Computed values

HSE06 gives CaPdBN (space group P4/nmm) (+1% biaxial strain in the (110) plane) a volume of 14 Å³/atom.

PBEsol gives Co4Si (space group I4/m) (spins 120° spiral) a largest spin moment on one atom of 0.021 μB and a density of states within about 0.4 eV of the Fermi level of 1.594 states/eV per atom.